First-principles data

At the DFT (r2SCAN) level, InAs (#216) (under a constant hydrostatic pressure of 8 GPa, in tension along [111], other stresses relaxed, stress and strain counted from the hydrostatic state) shows a shortest In-As distance (among the unstrained crystal's neighbours, at the highest stress) of 2.61 Å and a longest In-As distance (among the unstrained crystal's neighbours, at the highest stress) of 2.94 Å.